First-principles data

Si$_{3}$N$_{4}$ on polar-face GaN, N atom (bonded to 3 Si at 1.71 to 1.76 Å; 3.6 Å from the defect's centre; 5.3 Å into the amorphous Si3N4 from the interface at the N face (000-1) of GaN) at an N vacancy (charge -1; 3.7 Å into the amorphous Si3N4 from the interface at the Ga face (0001) of GaN) in a stack | PBEsol ΔSCF on HSE06 geometries (remark: atoms' shifts narrowly missed their lab check; one small model of the interface; includes a wider rearrangement of the stack; atoms move off their sites; a lower structure may be missing; includes this model's interface dipole) | N 1s core-level shift relative to the mean binding energy inside defect-free GaN: -0.35 eV | N 1s core-level shift in the initial-state approximation, relative to the average for atoms inside the GaN in the absence of the defect: -1.20 eV | N 1s CLS, final-state term (zero at the mean line inside defect-free GaN): 0.85 eV